First-principles data

Ta2PtSe2(001) slab in No. 139 by r²SCAN+rVV10 -> surface energy per unit area 0.3 J/m2
delafossite copper(I) gallium oxide, temperature: 300 by r²SCAN+U -> r2SCAN+U Boltzmann-transport lattice thermal conductivity κl along the highest-κ direction at 300 K 39.97 W/m-K, directionally averaged isotopically pure lattice thermal conductivity κ_lat at 300 K from the Boltzmann transport equation with r²SCAN+U 29.45 W/m-K, r2SCAN+U BTE 4ph share of heat-carrying phonon scattering at T = 300 K 14.0 %, Λ50 (r2SCAN+U phonon BTE, 300 K) 117.5 nm, a-axis lattice thermal conductivity κ_lat at 300 K (r2SCAN+U, phonon BTE) 23.45 W/m-K, b-axis lattice thermal conductivity κl at T = 300 K from Boltzmann transport theory at the r²SCAN+U level 23.45 W/m-K
Hg2TaNbH2S4 in No. 187 by r²SCAN+rVV10 -> heat of formation -0.8 eV atom⁻¹
Ti2Sn6Ge2O5 in No. 4 by r2SCAN -> bulk elastic modulus 54 GPa
Cs2HgSnTe4 in C2/c by r²SCAN+rVV10 -> mean atomic volume 43 A^3/atom
AgCuSiTe3 in No. 9, temperature: 300 by Boltzmann equation in r²SCAN -> lattice thermal conductivity (κxx + κyy + κzz)/3 at 300 K (r2SCAN, BTE) 1.69 W/m-K, r2SCAN BTE phonon thermal conductivity κph in the direction of poorest heat conduction at 300 K 1.60 W/m-K, anisotropy factor κ_lat(max)/κ_lat(min) at T = 300 K from the BTE with the r2SCAN meta-GGA 1.12, average phonon broadening relative to mode frequency at 300 K from the BTE with the r2SCAN functional 2.89 %, r2SCAN BTE coherent share of κ_lat at 300 K 4.80 %
WO2 in Fm-3m by r²SCAN+U, from the elastic constants -> polycrystalline longitudinal sound velocity 6.89 km s⁻¹, polycrystalline transverse sound velocity 4.01 km s⁻¹, θD from the elastic constants Cij 609 K
Mn2PdO6 in P-31m by r²SCAN+U -> largest atom-resolved magnetic moment 2.51 Bohr magnetons, saturation magnetisation μ_0M_s 0.00 T, energy of the lowest non-ferromagnetic order relative to the ferromagnetic state -27 meV per magnetic atom